NaCdAs (space group Pnma), Sn substituting for As, 25% Sn / r2SCAN / doped-site bond distance d_avg, averaged over the 9 nearest neighbours 3.094 Å / relative variation of the volume per atom 4.447 %
CuInY (space group P31m, no. 157), gold-on-copper substitution (Au_{Cu}) (next to 3 In and 6 Y), on 1 of 9 sublattice sites / r2SCAN / doped-site bond distance d_avg, averaged over the 9 nearest neighbours 2.978 Å / relative variation of the volume per atom 0.974 %